Simulation summary

RPBE on r2SCAN+rVV10 geometries gives one Mo atom on free-standing monolayer 1H-WS2 with one W vacancy (remark: the same calculation in r2SCAN+rVV10 missed its lab check) a −ΔE_ads at the most stable site, relative to the free atom of 12.24 eV and an energy of the most strongly bound site measured from the adatom state on the pristine sheet of -11.93 eV.
RPBE on r2SCAN+rVV10 geometries gives one Sn atom on free-standing monolayer h-BN with a six-atom hole (one ring) (remark: the same calculation in r2SCAN+rVV10 missed its lab check) a −ΔE_ads at the most stable site, relative to the free atom of 4.98 eV, a transition-state energy for penetration relative to the free atom of -4.92 eV, an energy of the most strongly bound site measured from the adatom state on the pristine sheet of -4.94 eV and an energy at the top of the pass-through path measured from the adatom state on the pristine monolayer of -4.88 eV.
PBEsol on rescaled r2SCAN geometries predicts that the substitutional-interstitial W-O pair (W on the Cu site) in Cu (Fm-3m) (supercell with 108 lattice sites) (remark: not checked against measurements) has a binding energy (most stable structure identified, positive for attraction and negative for repulsion) of 0.695 eV.
r2SCAN+rVV10 predicts that single W atom on suspended graphene with a hexavacancy (one C6 ring missing) whose 6 rim atoms are each saturated with one H (remark: this method missed its lab check; a lower state that displaces an atom of the sheet isn't counted) has a −ΔE_ads at the most stable site, relative to the free atom of 1.37 eV, a formation energy at the most stable site, referenced to bulk W of 6.99 eV and an energy of the most strongly bound site measured from the adatom state on the pristine sheet of -0.78 eV.
r2SCAN+rVV10 gives one Sb atom on free-standing nanoporous graphene with a pore made by removing one carbon hexagon, its 6 rim atoms replaced by O (remark: this method missed its lab check) a −ΔE_ads at the most stable site, relative to the free atom of 0.20 eV, a transition-state energy for penetration relative to the free atom of 1.10 eV, a formation energy at the most stable site, referenced to bulk Sb of 2.59 eV, an E_f of the penetration transition state (μ_Sb = bulk Sb) of 3.89 eV, an energy of the most strongly bound site measured from the adatom state on the pristine sheet of -0.03 eV and an energy at the top of the pass-through path measured from the adatom state on the pristine monolayer of 1.27 eV.
RPBE on r2SCAN+rVV10 geometries predicts that one Zn atom on a free-standing octahedral (1T) HfS₂ monolayer missing one S atom from its upper face (remark: the same calculation in r2SCAN+rVV10 missed its lab check) has a −ΔE_ads at the most stable site, relative to the free atom of 0.46 eV, a transition-state energy for penetration relative to the free atom of 1.81 eV, an energy of the most strongly bound site measured from the adatom state on the pristine sheet of -0.61 eV and an energy at the top of the pass-through path measured from the adatom state on the pristine monolayer of 1.66 eV.
r2SCAN meta-GGA predicts that the defect pair formed by two off-centre C-on-Ni substitutionals in NiAl (Pm-3m) (CsCl-type structure, 108-site supercell) (remark: not checked against measurements; the lone C has another site of nearly the same energy; may include binding to the vacancy beside C; the two sharing one site, which wasn't tried, may be lower) has a binding energy (most stable structure identified, positive for attraction and negative for repulsion) of 1.523 eV.
RPBE on r2SCAN+rVV10 geometries predicts that single Hf atom on freestanding pristine monolayer GaSe (remark: the same calculation in r2SCAN+rVV10 missed its lab check; a lower state that displaces an atom of the sheet isn't counted) has a −ΔE_ads at the most stable site, relative to the free atom of 3.22 eV.
rev-vdW-DF2 on r2SCAN+rVV10 geometries predicts that single V atom on S-deficient freestanding monolayer 1T-ZrS₂, one S atom removed from the top surface (remark: the same calculation in r2SCAN+rVV10 missed its lab check) has a −ΔE_ads at the most stable site, relative to the free atom of 4.55 eV, a transition-state energy for penetration relative to the free atom of -2.17 eV, an energy of the most strongly bound site measured from the adatom state on the pristine sheet of -0.30 eV and an energy at the top of the pass-through path measured from the adatom state on the pristine monolayer of 2.08 eV.
HSE06+rVV10 on r2SCAN+rVV10 geometries gives isolated Pd atom on a suspended pristine 1H-MoSe₂ monolayer (remark: the same calculation in r2SCAN+rVV10 missed its lab check) a −ΔE_ads at the most stable site, relative to the free atom of 2.07 eV and a transition-state energy for penetration relative to the free atom of 1.08 eV.
RPBE on r2SCAN+rVV10 geometries predicts that one Al atom on free-standing pristine monolayer 1H-MoS2 (remark: the same calculation in r2SCAN+rVV10 missed its lab check) has a −ΔE_ads at the most stable site, relative to the free atom of 0.99 eV and a transition-state energy for penetration relative to the free atom of 2.81 eV.
r2SCAN+rVV10 predicts that one Al atom on free-standing monolayer h-BN with a single B vacancy, at 4% biaxial tension (remark: this method missed its lab check) has a −ΔE_ads at the most stable site, relative to the free atom of 11.91 eV, a formation energy at the most stable site, referenced to bulk Al of -8.18 eV and an energy of the most strongly bound site measured from the adatom state on the pristine sheet of -11.52 eV.
r2SCAN+rVV10 predicts that one Ru atom on free-standing graphene with a four-atom hole (one C and its three neighbours) (remark: this method missed its lab check) has a −ΔE_ads at the most stable site, relative to the free atom of 5.70 eV, a formation energy at the most stable site, referenced to bulk Ru of 0.98 eV and an energy of the most strongly bound site measured from the adatom state on the pristine sheet of -4.26 eV.
rev-vdW-DF2 on r2SCAN+rVV10 geometries predicts that Cu single atom on defective free-standing 1H-WS₂ monolayer with one missing W atom (remark: the same calculation in r2SCAN+rVV10 missed its lab check) has a −ΔE_ads at the most stable site, relative to the free atom of 4.52 eV, a transition-state energy for penetration relative to the free atom of -4.45 eV, an energy of the most strongly bound site measured from the adatom state on the pristine sheet of -3.41 eV and an energy at the top of the pass-through path measured from the adatom state on the pristine monolayer of -3.34 eV.
RPBE on r2SCAN+rVV10 geometries gives one Bi atom on a free-standing octahedral (1T) HfSe₂ monolayer missing one Se atom from its upper face (remark: the same calculation in r2SCAN+rVV10 missed its lab check; may not be converged) a −ΔE_ads at the most stable site, relative to the free atom of 2.06 eV, a transition-state energy for penetration relative to the free atom of 1.82 eV, an energy of the most strongly bound site measured from the adatom state on the pristine sheet of -2.05 eV and an energy at the top of the pass-through path measured from the adatom state on the pristine monolayer of 1.83 eV.
r2SCAN+rVV10 predicts that free-standing h-BN monolayer with one B vacancy and one In adatom, at 2% biaxial tensile strain (remark: this method missed its lab check) has a −ΔE_ads at the most stable site, relative to the free atom of 5.96 eV, a transition-state energy for penetration relative to the free atom of -5.25 eV, a formation energy at the most stable site, referenced to bulk In of -3.32 eV and an E_f of the penetration transition state (μ_In = bulk In) of -2.61 eV.
HSE06+rVV10 on r2SCAN+rVV10 geometries predicts that one Ta atom on free-standing monolayer 1H-MoTe2 with one Te vacancy in the upper face (remark: the same calculation in r2SCAN+rVV10 missed its lab check) has a −ΔE_ads at the most stable site, relative to the free atom of 7.65 eV, a transition-state energy for penetration relative to the free atom of -5.84 eV, an energy of the most strongly bound site measured from the adatom state on the pristine sheet of -5.23 eV and an energy at the top of the pass-through path measured from the adatom state on the pristine monolayer of -3.43 eV.
r2SCAN meta-GGA predicts that the Al-C pair (Al on Mo's site and interstitial C) in Mo (Im-3m) (108-site supercell) (remark: not checked against measurements; the interaction reaches far, so further shells and periodic images may matter) has a binding energy (most stable structure identified, positive for attraction and negative for repulsion) of 0.456 eV.
RPBE on r2SCAN+rVV10 geometries predicts that Sr adatom on a free-standing 1H-MoS₂ monolayer containing a single top-layer S vacancy (remark: the same calculation in r2SCAN+rVV10 missed its lab check) has a −ΔE_ads at the most stable site, relative to the free atom of 3.12 eV and an energy of the most strongly bound site measured from the adatom state on the pristine sheet of -2.57 eV.
HSE06+rVV10 on r2SCAN+rVV10 geometries gives K adatom on free-standing 1L 1H-MoSe₂ with one top-face Se atom exchanged for O (remark: the same calculation in r2SCAN+rVV10 missed its lab check) a −ΔE_ads at the most stable site, relative to the free atom of 2.18 eV, a transition-state energy for penetration relative to the free atom of 4.90 eV, an energy of the most strongly bound site measured from the adatom state on the pristine sheet of -0.60 eV and an energy at the top of the pass-through path measured from the adatom state on the pristine monolayer of 6.48 eV.
PBEsol on rescaled r2SCAN geometries gives the defect pair formed by two off-centre O-on-Ir substitutionals in Ir (Fm-3m) (108-site supercell, 2.29 Å apart, on lattice sites 2.72 Å apart, sharing no host neighbours, one O beside 2 Ir, one O beside 3 Ir) (remark: the same calculation in r2SCAN missed its lab check on indium's pairs in Cu and Ag; may include binding to the vacancy beside O; the interaction reaches far, so further shells and periodic images may matter) a binding energy of the complex (positive if association is favoured) of 0.755 eV.
rev-vdW-DF2 on r2SCAN+rVV10 geometries predicts that lone W atom on a substrate-free pristine 1T-HfS₂ single layer (remark: the same calculation in r2SCAN+rVV10 missed its lab check; may not be converged) has a −ΔE_ads at the most stable site, relative to the free atom of 5.17 eV and a transition-state energy for penetration relative to the free atom of -2.94 eV.
r2SCAN+rVV10 gives Li adatom on a free-standing 1H-MoTe₂ monolayer with a V_Te2 column vacancy (top and bottom Te of the same column missing) (remark: this method missed its lab check) a −ΔE_ads at the most stable site, relative to the free atom of 2.35 eV, a transition-state energy for penetration relative to the free atom of -0.79 eV, a formation energy at the most stable site, referenced to bulk Li of -0.73 eV, an E_f of the penetration transition state (μ_Li = bulk Li) of 0.83 eV, an energy of the most strongly bound site measured from the adatom state on the pristine sheet of -0.86 eV and an energy at the top of the pass-through path measured from the adatom state on the pristine monolayer of 0.70 eV.
HSE06+rVV10 on r2SCAN+rVV10 geometries predicts that one Ti atom on free-standing monolayer 1H-MoSe2 with O in place of one Se of the upper face (remark: the same calculation in r2SCAN+rVV10 missed its lab check) has a −ΔE_ads at the most stable site, relative to the free atom of 3.32 eV, a transition-state energy for penetration relative to the free atom of -1.73 eV, an energy of the most strongly bound site measured from the adatom state on the pristine sheet of -1.46 eV and an energy at the top of the pass-through path measured from the adatom state on the pristine monolayer of 0.13 eV.